At the PBEsol on HSE06 geometries level, Li on Al's site next to O on N's site in wurtzite AlN in P63mc (charge 0, spin 1/2, about Cs symmetry, nucleus: N with 4 Al at 1.89 to 1.91 Å, 2.89 Å from the atom with the most spin, mean of 2 alike) shows a ¹⁴N Fermi contact hyperfine constant of 2.28 MHz, a ¹⁴N anisotropic hyperfine constant b (A∥ = a + 2b) of 2.64 MHz, a ¹⁴N quadrupole coupling constant e²qQ/h of 0.25 MHz and an atomic spin population (Voronoi partitioning) of 0.050 electrons.
At the DD-PBE0 on HSE06 geometries level, Hf on Si's site next to interstitial O in beta-Si3N4 in P63/m (charge -1, spin 1/2, about C1 symmetry, nucleus: N with 3 Si at 1.73 to 1.75 Å, 4.84 Å from the atom with the most spin) (remark: this charge is never the stable one) shows a ¹⁴N Fermi contact hyperfine constant of 2.59 MHz, a ¹⁴N anisotropic hyperfine constant b (A∥ = a + 2b) of 1.20 MHz, a ¹⁴N quadrupole coupling constant e²qQ/h of -2.39 MHz and an atomic spin population (Voronoi partitioning) of 0.020 electrons.